Calculated properties

DFT (r2SCAN) predicts that P_{Se} (3-fold site) in RbTlCdSe₂ (C2/m) (1 of 12 replaced) has an energy of substitution of 2.3 eV.
DFT (PBEsol) predicts that Ag_{Zn} in Y₆RhZn (C2/m) (1 of 4 replaced) has an energy of substitution of 0.1 eV.
DFT (r2SCAN) gives Ga_{Al} (8-fold site) in CoAgAl₃ (P3m1) (1 of 18 replaced) an energy of substitution of 0.3 eV.
DFT (r2SCAN) gives Cu_{Mn} in Cu2Sb-type manganese aluminum germanide (P4/nmm) (1 of 8 replaced) an energy of substitution of 0.8 eV.
PET-MAD-S 1.6 (machine-learned potential) predicts that Se_{S} in tin(II) sulfide (SnS) (P2₁/m) (1 of 16 replaced) (remark: doubtful: it includes the strain energy of another functional's geometry) has an energy of substitution of 0.1 eV.
DFT-LDA gives Ga substituting for Co in Mg2FeCo3 (R-3m) (1 in 12) (remark: doubtful: it includes the strain energy of another functional's geometry) an energy of substitution of -0.8 eV.
hybrid DFT (HSE06) predicts that Ir_{Ni} in Cu3Au-type Ni₃Sn (1 of 24 replaced) (remark: doubtful: it includes the strain energy of another functional's geometry) has an energy of substitution of 0.3 eV.
BEEF-vdW gives Al_{Ge} (site 2 of 2) in MnFe₂Ge₃ (Cmmm) (1 of 18 replaced) (remark: doubtful: it includes the strain energy of another functional's geometry) an energy of substitution of -0.5 eV.